Ca3PtIn5 in P-62m
functional: DFT-r2SCAN
spectral width of the hyperbolic regime: 0.00 eV
average interband contribution to Im(ε) in the 800–2500 nm range: 32

Nb₅Zr in No. 65
functional: DFT-r2SCAN
spectral width of the hyperbolic regime: 0.00 eV
average interband contribution to Im(ε) in the 800–2500 nm range: 38

AgAu3Zn8 in Fmmm
functional: DFT-r2SCAN
spectral width of the hyperbolic regime: 0.00 eV
average interband contribution to Im(ε) in the 800–2500 nm range: 30

GaAgRhBa₂ in No. 129
functional: DFT-r2SCAN
spectral width of the hyperbolic regime: 0.00 eV
average interband contribution to Im(ε) in the 800–2500 nm range: 28

SnHf₃ in No. 194
functional: DFT-r2SCAN
spectral width of the hyperbolic regime: 0.00 eV
average interband contribution to Im(ε) in the 800–2500 nm range: 42

ZnMgLa in No. 187
functional: DFT-r2SCAN
spectral width of the hyperbolic regime: 0.00 eV
average interband contribution to Im(ε) in the 800–2500 nm range: 47

Ga₅Au₂Sr in No. 12
functional: DFT-r2SCAN
spectral width of the hyperbolic regime: 0.00 eV
average interband contribution to Im(ε) in the 800–2500 nm range: 46

AgPd₅Sc₆ in No. 71
functional: DFT-r2SCAN
spectral width of the hyperbolic regime: 0.00 eV
average interband contribution to Im(ε) in the 800–2500 nm range: 9.7

La2MgN in R3m
functional: r2SCAN+rVV10
spectral width of the hyperbolic regime: 0.00 eV
average interband contribution to Im(ε) in the 800–2500 nm range: 39

W₄VNb₃ in No. 123
functional: DFT-r2SCAN
spectral width of the hyperbolic regime: 0.00 eV
average interband contribution to Im(ε) in the 800–2500 nm range: 28

La3NiRh in C2/m
functional: DFT-r2SCAN
spectral width of the hyperbolic regime: 0.00 eV
average interband contribution to Im(ε) in the 800–2500 nm range: 35

Ti₄SiN₂ in No. 63
functional: DFT-r2SCAN
spectral width of the hyperbolic regime: 0.00 eV
average interband contribution to Im(ε) in the 800–2500 nm range: 41

NiCrB in No. 12
functional: DFT-r2SCAN
spectral width of the hyperbolic regime: 0.00 eV
average interband contribution to Im(ε) in the 800–2500 nm range: 46

Mg2Ag5Au in Pbam
functional: DFT-r2SCAN
spectral width of the hyperbolic regime: 0.00 eV
average interband contribution to Im(ε) in the 800–2500 nm range: 15

Pd₂Mg₂CaGe₂ in No. 166
functional: DFT-r2SCAN
spectral width of the hyperbolic regime: 0.00 eV
average interband contribution to Im(ε) in the 800–2500 nm range: 26

NbUB₄ in No. 191
functional: DFT-r2SCAN
spectral width of the hyperbolic regime: 0.00 eV
average interband contribution to Im(ε) in the 800–2500 nm range: 51

Zn₂AuSr₂ in No. 38
functional: DFT-r2SCAN
spectral width of the hyperbolic regime: 0.00 eV
average interband contribution to Im(ε) in the 800–2500 nm range: 28

Sn5As4Se in C2/m
functional: DFT-r2SCAN
spectral width of the hyperbolic regime: 0.00 eV
average interband contribution to Im(ε) in the 800–2500 nm range: 15

IrV₂Nb in No. 40
functional: DFT-r2SCAN
spectral width of the hyperbolic regime: 0.00 eV
average interband contribution to Im(ε) in the 800–2500 nm range: 63

InZn₅Ca₂ in No. 63
functional: DFT-r2SCAN
spectral width of the hyperbolic regime: 0.00 eV
average interband contribution to Im(ε) in the 800–2500 nm range: 49

AgPd₄ in No. 71
functional: DFT-r2SCAN
spectral width of the hyperbolic regime: 0.00 eV
average interband contribution to Im(ε) in the 800–2500 nm range: 51

In₃Pd₂Ba in No. 63
functional: DFT-r2SCAN
spectral width of the hyperbolic regime: 0.00 eV
average interband contribution to Im(ε) in the 800–2500 nm range: 32

NiScSb₂ in No. 129
functional: DFT-r2SCAN
spectral width of the hyperbolic regime: 0.00 eV
average interband contribution to Im(ε) in the 800–2500 nm range: 40

CrRh5Zn2 in I4/mmm
functional: DFT-r2SCAN
spectral width of the hyperbolic regime: 0.00 eV
average interband contribution to Im(ε) in the 800–2500 nm range: 68

ZnPtCa in No. 62
functional: DFT-r2SCAN
spectral width of the hyperbolic regime: 0.00 eV
average interband contribution to Im(ε) in the 800–2500 nm range: 27

Ru₃PuB₂ in No. 191
functional: DFT-r2SCAN
spectral width of the hyperbolic regime: 0.00 eV
average interband contribution to Im(ε) in the 800–2500 nm range: 39

Ga₂Rh₃Ni in No. 123
functional: DFT-r2SCAN
spectral width of the hyperbolic regime: 0.00 eV
average interband contribution to Im(ε) in the 800–2500 nm range: 27

ZnIr₂Hf₃ in No. 65
functional: DFT-r2SCAN
spectral width of the hyperbolic regime: 0.00 eV
average interband contribution to Im(ε) in the 800–2500 nm range: 29

LaCu2GeN in Cmcm
functional: DFT-r2SCAN
spectral width of the hyperbolic regime: 0.00 eV
average interband contribution to Im(ε) in the 800–2500 nm range: 20

Hf3Mo2Zn in Cmmm
functional: DFT-r2SCAN
spectral width of the hyperbolic regime: 0.00 eV
average interband contribution to Im(ε) in the 800–2500 nm range: 42

Y3Pd2Zn3 in P-62m
functional: DFT-r2SCAN
spectral width of the hyperbolic regime: 0.00 eV
average interband contribution to Im(ε) in the 800–2500 nm range: 50

AlRhCa in No. 57
functional: DFT-r2SCAN
spectral width of the hyperbolic regime: 0.00 eV
average interband contribution to Im(ε) in the 800–2500 nm range: 31